Simulation summary

DFT (r2SCAN) run on AlAu2Ba (Pnma) finished: Ba 5d PDOS at EF (states/eV/Ba atom) = 0.55, Au 5d PDOS at EF (states/eV/Au atom) = 0.063, Al 3p PDOS at EF (states/eV/Al atom) = 0.54